Relaxed structures from a DFT study of these cases:
- MoCl5 adsorbed on a full inhibitor layer of butanal (bound by butanal + H* → C4H9O*; 3.0 per nm²) on hydroxylated monoclinic ZrO2(-111), with 4.5 bridging OH per nm²
- the reaction MoCl5 → MoCl4* + Cl* at a full inhibitor layer of butanal (bound by butanal + H* → C4H9O*; 3.0 per nm²) on hydroxylated monoclinic ZrO2(-111), with 4.5 bridging OH per nm²
- the reaction O-H* + MoCl5 → O-MoCl4* + HCl at a full inhibitor layer of butanal (bound by butanal + H* → C4H9O*; 3.0 per nm²) on hydroxylated monoclinic ZrO2(-111), with 4.5 bridging OH per nm²
- the reaction [C4H8O]H* + MoCl5 → [C4H8O]MoCl4* + HCl at a full inhibitor layer of butanal (bound by butanal + H* → C4H9O*; 3.0 per nm²) on hydroxylated monoclinic ZrO2(-111), with 4.5 bridging OH per nm²
- MoCl5 adsorbed on a full inhibitor layer of butanal (bound by butanal + H* → C4H9O*; 3.0 per nm²), less one molecule per cell, on hydroxylated monoclinic ZrO2(-111), with 4.5 bridging OH per nm²
- the reaction MoCl5 → MoCl4* + Cl* at a full inhibitor layer of butanal (bound by butanal + H* → C4H9O*; 3.0 per nm²), less one molecule per cell, on hydroxylated monoclinic ZrO2(-111), with 4.5 bridging OH per nm²
- the reaction [C4H8O]H* + MoCl5 → [C4H8O]MoCl4* + HCl at a full inhibitor layer of butanal (bound by butanal + H* → C4H9O*; 3.0 per nm²), less one molecule per cell, on hydroxylated monoclinic ZrO2(-111), with 4.5 bridging OH per nm²
- the reaction O-H* + MoCl5 → O-MoCl4* + HCl at a full inhibitor layer of butanal (bound by butanal + H* → C4H9O*; 3.0 per nm²), less one molecule per cell, on hydroxylated monoclinic ZrO2(-111), with 4.5 bridging OH per nm²

They can include metastable forms and reference structures, such as a clean host or a free molecule. Learned potentials proposed many of the starting structures, and made any amorphous part.

A slab (C16Cl5H44MoO82Zr36, net moment 1 μB), relaxed in r2SCAN+rVV10 with the first 45 atoms held:
184
Lattice="11.9703 0 0 -4.9808 11.1149 0 0 0 30" pbc="T T F"
H 0.136 2.003 6.001
H 6.455 5.707 6.001
H 0.808 9.414 6
H 7.439 2.711 6.131
H 1.79 6.416 6.131
H -3.862 10.115 6.135
O -0.314 2.757 6.399
O 6.005 6.461 6.4
O 0.357 10.167 6.4
O 7.946 3.331 6.665
O 2.297 7.037 6.664
O -3.355 10.739 6.665
O 10.665 0.424 7.316
O 5.014 4.129 7.315
O -0.636 7.834 7.316
O 4.149 0.677 7.63
O 8.146 0.699 7.563
Zr 9.684 2.355 7.648
O -1.501 4.382 7.631
O 2.496 4.404 7.561
Zr 4.033 6.059 7.648
O -3.155 8.109 7.562
O 4.819 8.087 7.63
Zr -1.617 9.764 7.648
Zr 3.741 2.632 8.046
Zr -1.91 6.337 8.046
Zr 4.411 10.042 8.046
Zr 6.226 0.108 8.101
Zr 0.575 3.813 8.1
Zr 6.894 7.518 8.101
O 1.751 2.014 8.175
O 8.07 5.719 8.178
O 2.42 9.424 8.178
Zr 0.501 0.4 8.405
Zr 6.821 4.106 8.405
Zr 1.17 7.811 8.405
O 5.89 2.14 8.743
O 0.24 5.845 8.743
O 6.559 9.55 8.743
O -0.659 2.231 9.026
O 5.661 5.936 9.027
O 0.01 9.641 9.027
O 8.57 3.07 9.241
O 2.919 6.775 9.241
O -2.731 10.48 9.241
O 3.792 3.016 9.983
O -1.845 6.728 9.99
O 4.459 10.417 9.984
O 6.664 0.172 10.307
O 1.028 3.894 10.327
O 7.359 7.601 10.309
O 0.243 0.31 10.54
O 6.565 4.016 10.545
O 0.919 7.738 10.537
Zr 6.235 9.433 10.847
Zr 5.544 2.037 10.866
Zr -0.114 5.76 10.897
O 4.921 7.882 11.038
O 4.244 0.455 11.083
Zr -0.261 2.339 11.145
O -1.402 4.168 11.065
Zr 6.071 6.035 11.134
Zr 0.388 9.742 11.149
Zr 2.984 7.24 11.242
Zr 8.619 3.527 11.268
Zr -2.699 10.953 11.264
O 9.746 1.721 11.4
O 4.111 5.443 11.415
O -1.558 9.164 11.419
Zr 8.421 0.171 11.565
Zr 2.789 3.868 11.586
Zr -2.833 7.57 11.608
O 1.793 1.86 11.88
O 8.151 5.564 11.855
O 2.454 9.269 11.879
O 7.295 1.96 12.069
O 1.682 5.723 12.068
O -4.008 9.396 12.112
O 4.51 2.889 12.441
O 5.209 10.362 12.422
O -1.082 6.674 12.482
O 6.147 6.528 13.124
O -0.226 2.746 13.176
O 0.475 10.15 13.242
O 8.95 3.576 13.444
O 3.326 7.438 13.502
O -2.396 11.062 13.474
O 8.116 0.01 13.703
O 2.426 3.756 13.694
O -3.162 7.476 13.699
Zr 1.506 1.797 14.027
Zr 7.86 5.442 13.968
Zr 2.168 9.151 13.956
O 6.54 3.87 14.12
O 0.216 0.184 14.312
Zr 2.034 5.772 14.339
Zr 5.247 10.785 14.347
Zr 7.674 2.058 14.381
Zr 4.556 3.298 14.434
O 0.915 7.639 14.371
Zr -3.642 9.414 14.399
O 0.088 5.174 14.523
O 5.739 1.362 14.593
Zr -1.125 7.027 14.582
O 6.297 8.94 14.603
Zr -1.291 3.593 14.705
O 4.191 5.298 14.707
Zr 5.112 7.186 14.73
Zr -0.733 11.036 14.679
O -1.465 9.125 14.918
O 9.729 1.597 14.982
O 3.26 1.76 15.126
O -2.384 5.392 15.062
O 3.923 9.185 15.319
O 6.849 6.385 15.613
O 0.429 2.537 15.733
H 7.416 7.064 16.084
O 1.517 9.943 16.177
O 7.574 2.72 16.329
H 6.738 4.572 16.294
O 2.24 5.924 16.338
O -3.645 8.322 16.252
H 3.777 9.306 16.274
O -3.264 10.538 16.421
O 5.302 3.229 16.642
H -4.002 11.099 16.7
C 0.406 3.238 16.935
C 6.708 3.647 16.854
O -0.867 3.937 16.893
O 4.302 6.834 16.889
H 5.177 2.35 17.039
H 1.197 3.994 16.967
H -0.761 4.917 17.057
H 3.822 4.876 17.102
Cl -0.709 6.92 17.127
C 3.273 5.814 17.216
C -3.26 9.233 17.176
Cl 4.334 0.251 17.532
H 4.12 7.603 17.458
H -2.212 9.104 17.467
H 11.307 0.551 17.604
H 10.293 1.927 17.904
Mo 1.432 10.24 17.874
H 8.73 5.129 17.995
H 6.791 9.605 18.038
H 1.367 1.804 18.191
C 0.417 2.353 18.162
C 11.185 1.416 18.27
H 8.96 3.433 18.326
C 6.908 4.032 18.311
C -4.168 9.341 18.375
Cl 3.626 9.371 18.386
H 6.319 4.943 18.464
H 7.3 7.261 18.547
C 8.372 4.303 18.622
C 2.8 6.003 18.645
H 2.261 6.952 18.709
H 2.044 5.23 18.82
Cl 7.221 0.965 18.866
H 0.421 3.025 19.029
H 6.497 3.283 18.991
H -3.803 10.155 19.012
C 7.74 8.044 19.174
H -3.214 7.711 19.408
H 4.711 6.592 19.452
Cl 0.497 8.944 19.458
C 10.957 0.951 19.701
H 4.315 4.908 19.708
C 3.888 5.916 19.706
H 10.166 0.203 19.761
H -0.109 0.52 20.138
C 8.612 4.614 20.091
H 5.92 8.584 20.228
H 10.664 1.8 20.325
H 9.661 4.857 20.278
H 8.012 5.464 20.422
C 6.927 8.221 20.45
H 8.346 3.76 20.72
H 6.827 7.284 21
C 3.359 6.267 21.089
H 2.97 7.288 21.105
H 7.397 8.949 21.116
H 2.544 5.6 21.379
H 4.14 6.192 21.848

A slab (C16H44O82Zr36), relaxed in r2SCAN+rVV10 with the first 45 atoms held:
178
Lattice="11.9703 0 0 -4.9808 11.1149 0 0 0 27.5" pbc="T T F"
H 0.136 2.003 6.001
H 6.455 5.707 6.001
H 0.808 9.414 6
H 7.439 2.711 6.131
H 1.79 6.416 6.131
H -3.862 10.115 6.135
O -0.314 2.757 6.399
O 6.005 6.461 6.4
O 0.357 10.167 6.4
O 7.946 3.331 6.665
O 2.297 7.037 6.664
O -3.355 10.739 6.665
O 10.665 0.424 7.316
O 5.014 4.129 7.315
O -0.636 7.834 7.316
O 4.149 0.677 7.63
O 8.146 0.699 7.563
Zr 9.684 2.355 7.648
O -1.501 4.382 7.631
O 2.496 4.404 7.561
Zr 4.033 6.059 7.648
O -3.155 8.109 7.562
O 4.819 8.087 7.63
Zr -1.617 9.764 7.647
Zr 3.741 2.632 8.046
Zr -1.91 6.337 8.046
Zr 4.411 10.042 8.046
Zr 6.226 0.108 8.101
Zr 0.575 3.813 8.1
Zr 6.894 7.518 8.101
O 1.751 2.014 8.175
O 8.07 5.719 8.178
O 2.42 9.424 8.178
Zr 0.501 0.4 8.405
Zr 6.821 4.106 8.405
Zr 1.17 7.811 8.405
O 5.89 2.14 8.743
O 0.24 5.845 8.743
O 6.559 9.55 8.743
O -0.659 2.231 9.026
O 5.661 5.936 9.027
O 0.01 9.641 9.027
O 8.57 3.07 9.241
O 2.919 6.775 9.241
O -2.731 10.48 9.241
O 3.791 3.019 9.988
O -1.852 6.717 9.982
O 4.471 10.431 9.987
O 6.675 0.184 10.313
O 1.034 3.884 10.313
O 7.346 7.596 10.307
O 0.248 0.319 10.54
O 6.564 4.024 10.541
O 0.917 7.722 10.541
Zr -0.083 5.727 10.843
Zr 5.541 2.041 10.871
Zr 6.222 9.444 10.854
O 4.917 7.877 11.05
O 4.245 0.461 11.056
O -1.396 4.167 11.056
Zr 0.407 9.737 11.143
Zr -0.262 2.329 11.153
Zr 6.053 6.033 11.157
Zr 8.618 3.543 11.261
Zr 2.971 7.244 11.267
Zr -2.681 10.949 11.264
O 9.754 1.734 11.427
O 4.099 5.441 11.427
O -1.557 9.141 11.414
Zr 8.425 0.169 11.577
Zr 2.792 3.863 11.602
Zr -2.879 7.577 11.565
O 1.802 1.854 11.899
O 8.127 5.566 11.874
O 2.488 9.269 11.872
O 7.306 1.997 12.067
O 1.654 5.694 12.086
O -4.002 9.403 12.076
O -1.105 6.628 12.419
O 4.525 2.922 12.454
O 5.223 10.346 12.452
O 0.484 10.172 13.147
O -0.193 2.79 13.186
O 6.125 6.521 13.166
O 8.955 3.641 13.472
O 3.301 7.362 13.495
O -2.347 11.045 13.494
O 8.114 0.063 13.683
O 2.454 3.756 13.721
O -3.205 7.458 13.674
Zr 1.547 1.759 14.042
Zr 7.846 5.475 14.015
Zr 2.207 9.185 14.015
O 6.542 3.914 14.21
O 0.255 0.177 14.327
O 0.923 7.598 14.345
Zr 7.689 2.07 14.353
Zr 2.079 5.765 14.382
Zr -1.079 6.986 14.352
Zr -3.572 9.448 14.368
Zr 5.234 10.737 14.399
O 5.734 1.426 14.518
Zr 4.558 3.322 14.46
Zr -1.284 3.57 14.697
O 0.102 5.181 14.654
Zr 5.067 7.313 14.729
O 6.42 8.907 14.686
Zr -0.578 10.99 14.691
O -1.486 8.97 14.816
O 9.756 1.627 14.939
O 4.147 5.321 14.86
O -2.354 5.461 15.145
O 3.976 9.205 15.145
O 3.289 1.748 15.184
O 0.462 2.553 15.717
O 6.79 6.353 15.719
O 1.11 10.037 15.72
O 7.596 2.592 16.333
H 7.291 6.938 16.299
H 0.839 9.335 16.321
O 2.12 6.133 16.44
O -3.455 9.693 16.443
O 5.308 3.082 16.696
H 6.806 4.411 16.826
H 2.954 0.541 16.853
H 5.138 2.152 16.906
O 4.137 7.224 16.856
H 3.681 8.081 16.894
O -1.48 10.852 16.863
H 11.583 0.237 17.01
C 0.379 3.051 16.99
O -0.867 3.843 16.99
H -0.625 4.78 16.984
C 6.726 3.345 17.06
H -1.695 8.856 17.069
H 1.199 3.749 17.211
H 3.813 5.268 17.219
C -2.361 9.715 17.24
H 10.285 1.395 17.294
C 3.187 6.167 17.283
C 11.158 0.924 17.752
H 8.71 5.153 17.849
C 0.237 1.99 18.064
H 1.222 1.532 18.212
H 8.994 2.777 18.513
C 6.873 3.079 18.547
H 6.644 2.02 18.722
C 2.769 6.439 18.722
H 7.536 8.561 18.679
C -2.689 9.81 18.716
H 5.025 10.478 18.719
H 5.655 6.5 18.761
H 2.525 7.505 18.826
C 8.655 4.864 18.903
H 1.835 5.892 18.881
H -2.927 7.683 18.859
H -3.268 10.719 18.905
C 10.723 0.144 18.985
H -0.007 2.508 18.999
C 8.277 3.395 19.057
H 6.13 3.68 19.083
C -3.462 8.583 19.183
H 9.632 5.065 19.348
H -1.749 9.896 19.271
H 7.923 5.512 19.393
H 6.587 10.774 19.479
H 10.244 0.801 19.715
H 3.945 4.926 19.675
C 5.138 6.715 19.697
C 3.79 6.007 19.772
H 5.021 7.801 19.764
H 8.339 3.109 20.111
H 5.78 6.398 20.521
C -3.646 8.548 20.693
H 3.354 6.162 20.763
H 7.791 7.651 21.01
H -4.215 9.413 21.043
H -2.68 8.561 21.204

A slab (C16Cl4H43MoO82Zr36, net moment 1 μB), relaxed in r2SCAN+rVV10 with the first 45 atoms held:
182
Lattice="11.9703 0 0 -4.9808 11.1149 0 0 0 30" pbc="T T F"
H 0.136 2.003 6.001
H 6.455 5.707 6.001
H 0.808 9.414 6
H 7.439 2.711 6.131
H 1.79 6.416 6.131
H -3.862 10.115 6.135
O -0.314 2.757 6.399
O 6.005 6.461 6.4
O 0.357 10.167 6.4
O 7.946 3.331 6.665
O 2.297 7.037 6.664
O -3.355 10.739 6.665
O 10.665 0.424 7.316
O 5.014 4.129 7.315
O -0.636 7.834 7.316
O 4.149 0.677 7.63
O 8.146 0.699 7.563
Zr 9.684 2.355 7.648
O -1.501 4.382 7.631
O 2.496 4.404 7.561
Zr 4.033 6.059 7.648
O -3.155 8.109 7.562
O 4.819 8.087 7.63
Zr -1.617 9.764 7.648
Zr 3.741 2.632 8.046
Zr -1.91 6.337 8.046
Zr 4.411 10.042 8.046
Zr 6.226 0.108 8.101
Zr 0.575 3.813 8.1
Zr 6.894 7.518 8.101
O 1.751 2.014 8.175
O 8.07 5.719 8.178
O 2.42 9.424 8.178
Zr 0.501 0.4 8.405
Zr 6.821 4.106 8.405
Zr 1.17 7.811 8.405
O 5.89 2.14 8.743
O 0.24 5.845 8.743
O 6.559 9.55 8.743
O -0.659 2.231 9.026
O 5.661 5.936 9.027
O 0.01 9.641 9.027
O 8.57 3.07 9.241
O 2.919 6.775 9.241
O -2.731 10.48 9.241
O 3.795 3.008 9.987
O -1.848 6.728 9.978
O 4.464 10.429 9.99
O 6.676 0.182 10.323
O 1.034 3.882 10.309
O 7.343 7.6 10.304
O 0.241 0.32 10.534
O 6.564 4.016 10.547
O 0.92 7.733 10.539
Zr -0.085 5.731 10.843
Zr 5.551 2.037 10.871
Zr 6.213 9.445 10.856
O -1.399 4.175 11.045
O 4.915 7.876 11.046
O 4.251 0.45 11.066
Zr -0.268 2.335 11.154
Zr 6.057 6.033 11.168
Zr 0.4 9.743 11.159
Zr 8.617 3.549 11.268
Zr 2.976 7.231 11.251
Zr -2.688 10.956 11.251
O 9.748 1.739 11.418
O 4.105 5.425 11.422
O -1.555 9.154 11.425
Zr 8.435 0.176 11.591
Zr 2.788 3.852 11.593
Zr -2.88 7.581 11.559
O 1.79 1.853 11.888
O 8.137 5.578 11.861
O 2.485 9.265 11.878
O 7.309 1.982 12.091
O 1.659 5.695 12.062
O -4.004 9.414 12.063
O -1.089 6.661 12.412
O 4.497 2.852 12.454
O 5.218 10.361 12.463
O -0.201 2.796 13.18
O 6.135 6.543 13.157
O 0.497 10.164 13.221
O 8.978 3.661 13.448
O 3.308 7.354 13.459
O -2.364 11.06 13.482
O 8.116 0.047 13.711
O 2.45 3.758 13.705
O -3.199 7.466 13.655
Zr 1.52 1.782 14.034
O 6.511 3.904 14.008
Zr 7.85 5.468 14.007
Zr 2.249 9.141 13.973
O 0.243 0.185 14.349
Zr -1.072 7.008 14.35
Zr -3.617 9.44 14.345
Zr 7.701 2.099 14.363
Zr 4.583 3.327 14.437
Zr 2.079 5.76 14.358
O 0.946 7.619 14.389
Zr 5.211 10.735 14.426
O 0.106 5.196 14.577
O 6.373 8.916 14.614
O 5.788 1.386 14.693
Zr -1.29 3.605 14.714
Zr 5.062 7.296 14.748
Zr -0.676 11.001 14.68
O 4.191 5.312 14.758
O -1.49 9.008 14.803
O 9.771 1.65 14.909
O 3.298 1.763 15.142
O -2.328 5.501 15.115
O 3.943 9.145 15.167
O 0.47 2.581 15.711
O 6.852 6.432 15.666
O 1.12 9.9 15.977
O 7.808 3.164 16.142
H 7.355 7.03 16.235
O 2.211 5.964 16.396
O -3.626 9.446 16.41
O 5.494 3.237 16.655
O -1.736 10.787 16.705
H 6.771 4.779 16.831
H 2.809 0.504 16.94
H 5.458 2.302 16.909
C 0.506 3.231 16.921
H 1.279 4.006 16.944
O 4.269 6.896 16.92
C 6.869 3.705 16.985
O -0.794 3.928 16.953
H 3.886 4.921 16.964
H -0.66 4.868 17.132
H -1.822 8.811 17.118
Cl 8.169 0.51 17.188
C 3.303 5.81 17.211
C -2.543 9.626 17.206
H 3.978 7.691 17.399
H -0.144 0.368 17.481
H 10.592 1.6 17.544
Mo 1.598 9.991 17.645
H 8.908 5.482 17.688
C -0.504 1.217 18.073
C 0.562 2.31 18.114
H 1.576 1.894 18.187
H 9.249 3.108 18.342
C 7.128 3.385 18.448
Cl 0.299 8.212 18.453
H 6.94 2.326 18.62
H 2.059 5.058 18.703
C 8.887 5.191 18.743
C 2.907 5.75 18.679
H 7.5 8.399 18.676
C -2.896 9.861 18.656
H -3.562 10.724 18.734
Cl 5.376 0.343 18.884
C 8.541 3.719 18.903
H 5.705 6.368 18.94
Cl 3.348 9.094 18.887
H 0.433 2.934 19.006
H 6.402 3.946 19.04
H 2.511 6.709 19.012
H -2.874 7.777 19.066
H 4.34 4.261 19.244
H -2.106 5.423 19.175
H 8.149 5.817 19.248
C -3.554 8.617 19.235
H -1.979 10.083 19.208
H 5.375 11.042 19.422
C 11.049 0.768 19.466
C 3.982 5.223 19.627
C 5.163 6.158 19.864
H 10.552 1.585 19.995
H 8.636 3.433 19.956
H -0.06 0.467 20.068
H 4.831 7.112 20.28
H 3.506 5.007 20.588
H 5.868 5.719 20.574
C -3.86 8.724 20.721
H 7.369 9.5 20.92
H 7.713 7.783 21.108
H -2.959 8.966 21.291

A slab (C16H44O82Zr36), relaxed in r2SCAN+rVV10 with the first 45 atoms held:
178
Lattice="11.9703 0 0 -4.9808 11.1149 0 0 0 27.5" pbc="T T F"
H 0.136 2.003 6.001
H 6.455 5.707 6.001
H 0.808 9.414 6
H 7.439 2.711 6.131
H 1.79 6.416 6.131
H -3.862 10.115 6.135
O -0.314 2.757 6.399
O 6.005 6.461 6.4
O 0.357 10.167 6.4
O 7.946 3.331 6.665
O 2.297 7.037 6.664
O -3.355 10.739 6.665
O 10.665 0.424 7.316
O 5.014 4.129 7.315
O -0.636 7.834 7.316
O 4.149 0.677 7.63
O 8.146 0.699 7.563
Zr 9.684 2.355 7.648
O -1.501 4.382 7.631
O 2.496 4.404 7.561
Zr 4.033 6.059 7.648
O -3.155 8.109 7.562
O 4.819 8.087 7.63
Zr -1.617 9.764 7.647
Zr 3.741 2.632 8.046
Zr -1.91 6.337 8.046
Zr 4.411 10.042 8.046
Zr 6.226 0.108 8.101
Zr 0.575 3.813 8.1
Zr 6.894 7.518 8.101
O 1.751 2.014 8.175
O 8.07 5.719 8.178
O 2.42 9.424 8.178
Zr 0.501 0.4 8.405
Zr 6.821 4.106 8.405
Zr 1.17 7.811 8.405
O 5.89 2.14 8.743
O 0.24 5.845 8.743
O 6.559 9.55 8.743
O -0.659 2.231 9.026
O 5.661 5.936 9.027
O 0.01 9.641 9.027
O 8.57 3.07 9.241
O 2.919 6.775 9.241
O -2.731 10.48 9.241
O 3.794 3.03 9.984
O -1.848 6.729 9.98
O 4.475 10.433 9.985
O 6.674 0.183 10.307
O 1.035 3.886 10.314
O 7.347 7.599 10.306
O 0.248 0.32 10.541
O 6.562 4.024 10.539
O 0.916 7.724 10.542
Zr -0.084 5.73 10.843
Zr 5.54 2.041 10.867
Zr 6.225 9.444 10.854
O 4.24 0.46 11.034
O -1.397 4.167 11.038
O 4.915 7.877 11.037
Zr 0.404 9.743 11.148
Zr -0.263 2.333 11.157
Zr 6.052 6.032 11.157
Zr 8.619 3.546 11.256
Zr 2.971 7.251 11.264
Zr -2.681 10.955 11.267
O 9.758 1.734 11.434
O 4.103 5.443 11.443
O -1.551 9.144 11.435
Zr 8.425 0.169 11.569
Zr 2.791 3.86 11.601
Zr -2.881 7.579 11.566
O 1.799 1.857 11.9
O 8.135 5.572 11.858
O 2.479 9.277 11.869
O 7.309 1.99 12.05
O 1.657 5.697 12.086
O -3.999 9.405 12.08
O -1.12 6.609 12.42
O 4.5 2.89 12.451
O 5.218 10.331 12.454
O -0.181 2.816 13.187
O 6.153 6.564 13.16
O 0.497 10.242 13.155
O 8.982 3.648 13.456
O 3.318 7.383 13.482
O -2.337 11.061 13.496
O 8.121 0.084 13.673
O 2.461 3.766 13.726
O -3.203 7.461 13.682
Zr 1.555 1.769 14.046
O 6.536 3.922 14.011
Zr 7.862 5.463 13.994
Zr 2.205 9.201 14.012
O 0.913 7.614 14.243
O 0.252 0.186 14.301
Zr 7.697 2.091 14.322
Zr -1.077 6.999 14.348
Zr 2.079 5.787 14.363
Zr -3.567 9.461 14.368
Zr 5.235 10.751 14.397
Zr 4.57 3.33 14.452
O 5.741 1.491 14.598
Zr -1.277 3.581 14.708
O 0.115 5.203 14.694
Zr 5.064 7.32 14.701
O 6.433 8.9 14.731
Zr -0.574 11.013 14.713
O -1.482 8.985 14.812
O 9.771 1.631 14.939
O 4.142 5.344 14.853
O -2.349 5.465 15.14
O 3.971 9.224 15.142
O 3.294 1.758 15.193
O 0.459 2.572 15.717
O 6.716 6.191 15.736
O 1.142 10.072 15.688
O 7.66 2.743 16.251
H 5.868 4.673 16.368
O 2.154 6.328 16.376
H 7.2 6.697 16.397
O -3.413 9.814 16.417
H 1.034 9.568 16.498
O 5.561 3.759 16.566
H 3.844 8.203 16.805
H 11.473 0.49 16.868
O 4.226 7.308 16.864
O -1.378 10.817 16.918
H 3.126 0.547 16.982
C 0.39 3.079 16.987
O -0.895 3.81 17.016
H -0.706 4.757 17.046
H -1.733 8.838 17.063
H 5.578 1.278 17.173
C 6.708 3.07 17.174
H 1.178 3.825 17.171
C -2.344 9.736 17.24
C 3.152 6.378 17.294
H 3.698 5.433 17.381
H 9.487 1.905 17.555
C 11.376 0.861 17.894
C 6.178 1.84 17.891
H 7.124 3.795 17.893
H 1.024 8.017 17.882
H 7.051 1.221 18.114
H 1.415 1.616 18.065
C 0.394 2.014 18.065
H 2.492 8.956 18.135
H 9.32 0.269 18.172
C 9.927 1.179 18.234
H 3.528 2.554 18.158
H 7.388 8.801 18.449
H 11.716 0.037 18.528
C 2.645 6.859 18.65
C 1.864 8.167 18.569
C -2.718 9.817 18.709
H -3.244 7.737 18.844
H 4.324 3.95 18.852
H -3.164 10.794 18.919
H 0.257 2.508 19.034
C 4.109 2.895 19.021
H 1.999 6.073 19.056
C -3.695 8.708 19.083
C 5.389 2.079 19.176
H 9.841 1.561 19.256
H 3.496 6.96 19.33
H -1.804 9.739 19.307
H 5.135 1.097 19.587
H 0.816 9.586 19.835
H 6.038 2.557 19.919
H 3.482 2.815 19.912
C 1.355 8.64 19.923
H 0.676 7.906 20.362
C 7.88 8.743 20.553
H 2.179 8.792 20.624
H 7.181 7.942 20.799
H 7.399 9.692 20.802
H -3.216 8.637 21.2

A slab (C16H44O82Zr36), relaxed in r2SCAN+rVV10 with the first 45 atoms held:
178
Lattice="11.9703 0 0 -4.9808 11.1149 0 0 0 27.5" pbc="T T F"
H 0.136 2.003 6.001
H 6.455 5.707 6.001
H 0.808 9.414 6
H 7.439 2.711 6.131
H 1.79 6.416 6.131
H -3.862 10.115 6.135
O -0.314 2.757 6.399
O 6.005 6.461 6.4
O 0.357 10.167 6.4
O 7.946 3.331 6.665
O 2.297 7.037 6.664
O -3.355 10.739 6.665
O 10.665 0.424 7.316
O 5.014 4.129 7.315
O -0.636 7.834 7.316
O 4.149 0.677 7.63
O 8.146 0.699 7.563
Zr 9.684 2.355 7.648
O -1.501 4.382 7.631
O 2.496 4.404 7.561
Zr 4.033 6.059 7.648
O -3.155 8.109 7.562
O 4.819 8.087 7.63
Zr -1.617 9.764 7.647
Zr 3.741 2.632 8.046
Zr -1.91 6.337 8.046
Zr 4.411 10.042 8.046
Zr 6.226 0.108 8.101
Zr 0.575 3.813 8.1
Zr 6.894 7.518 8.101
O 1.751 2.014 8.175
O 8.07 5.719 8.178
O 2.42 9.424 8.178
Zr 0.501 0.4 8.405
Zr 6.821 4.106 8.405
Zr 1.17 7.811 8.405
O 5.89 2.14 8.743
O 0.24 5.845 8.743
O 6.559 9.55 8.743
O -0.659 2.231 9.026
O 5.661 5.936 9.027
O 0.01 9.641 9.027
O 8.57 3.07 9.241
O 2.919 6.775 9.241
O -2.731 10.48 9.241
O 3.794 3.028 9.985
O -1.849 6.727 9.98
O 4.473 10.431 9.986
O 6.674 0.182 10.308
O 1.036 3.885 10.314
O 7.346 7.598 10.306
O 0.247 0.319 10.541
O 6.562 4.024 10.539
O 0.916 7.724 10.542
Zr -0.084 5.729 10.843
Zr 5.54 2.041 10.868
Zr 6.224 9.443 10.854
O 4.24 0.46 11.037
O -1.396 4.167 11.044
O 4.915 7.876 11.042
Zr 0.403 9.742 11.146
Zr -0.262 2.332 11.156
Zr 6.052 6.032 11.158
Zr 8.619 3.545 11.256
Zr 2.971 7.248 11.264
Zr -2.682 10.953 11.267
O 9.757 1.734 11.43
O 4.102 5.441 11.441
O -1.554 9.145 11.427
Zr 8.424 0.169 11.571
Zr 2.791 3.859 11.601
Zr -2.881 7.58 11.565
O 1.8 1.855 11.898
O 8.134 5.572 11.86
O 2.48 9.274 11.871
O 7.31 1.99 12.051
O 1.656 5.697 12.086
O -4.001 9.404 12.08
O -1.112 6.623 12.416
O 4.505 2.891 12.454
O 5.218 10.333 12.456
O -0.182 2.808 13.187
O 6.147 6.553 13.163
O 0.491 10.229 13.153
O 8.983 3.649 13.457
O 3.31 7.377 13.488
O -2.341 11.055 13.499
O 8.115 0.081 13.677
O 2.46 3.761 13.726
O -3.206 7.459 13.679
Zr 1.554 1.763 14.047
O 6.542 3.914 14.03
Zr 7.86 5.461 13.996
Zr 2.2 9.202 14.012
O 0.254 0.176 14.315
Zr 7.7 2.089 14.329
Zr -1.079 6.996 14.347
O 0.92 7.613 14.292
Zr 2.081 5.775 14.365
Zr -3.569 9.453 14.374
Zr 5.236 10.747 14.398
Zr 4.572 3.322 14.456
O 5.745 1.479 14.601
Zr -1.274 3.579 14.706
O 0.109 5.199 14.662
Zr 5.061 7.315 14.705
O 6.428 8.891 14.722
Zr -0.577 11.011 14.713
O -1.485 8.983 14.812
O 9.772 1.631 14.922
O 4.143 5.336 14.855
O -2.348 5.466 15.134
O 3.969 9.223 15.141
O 3.295 1.754 15.189
O 0.464 2.559 15.716
O 6.711 6.191 15.744
O 1.127 10.058 15.705
O 7.676 2.71 16.271
H 5.879 4.644 16.38
O 2.108 6.194 16.406
H 7.205 6.7 16.396
H 0.915 9.429 16.401
O -3.441 9.747 16.442
O 5.572 3.73 16.576
O 4.14 7.288 16.841
H 3.735 8.172 16.788
H -0.496 4.826 16.913
O -1.419 10.803 16.9
H 11.407 0.351 16.962
H 3.072 0.523 16.979
C 0.408 3.06 16.992
O -0.794 3.91 17.005
H -1.722 8.817 17.052
H 5.669 1.199 17.178
C 6.719 3.043 17.188
H 1.266 3.713 17.211
C -2.352 9.699 17.242
C 3.117 6.319 17.305
H 10.191 1.548 17.406
H 3.708 5.402 17.403
C 11.07 1.012 17.771
C 6.199 1.811 17.911
H 7.13 3.774 17.905
H 0.931 7.903 17.899
H 3.499 2.356 18.014
C 0.229 1.999 18.057
H 2.372 8.889 18.124
H 7.087 1.239 18.196
H 1.181 1.467 18.155
C 1.777 8.081 18.572
H 7.487 8.608 18.59
H 4.134 3.811 18.743
C 2.602 6.801 18.656
C -2.686 9.767 18.719
H 4.943 10.561 18.74
H -3.03 7.651 18.834
C 3.998 2.743 18.907
H -3.213 10.702 18.934
C 10.695 0.179 18.988
H 0.06 2.516 19.009
C 5.331 2.037 19.146
H 1.986 5.998 19.075
C -3.538 8.575 19.14
H 3.453 6.939 19.331
H -1.749 9.78 19.287
H 6.573 10.746 19.382
H 5.135 1.052 19.583
H 10.311 0.81 19.794
H 3.328 2.613 19.76
H 0.688 9.466 19.841
H 5.902 2.591 19.901
C 1.272 8.548 19.93
H 0.635 7.789 20.393
C -3.796 8.536 20.639
H 2.102 8.744 20.612
H 7.556 7.68 20.916
H 7.659 9.439 20.974
H -2.859 8.468 21.198
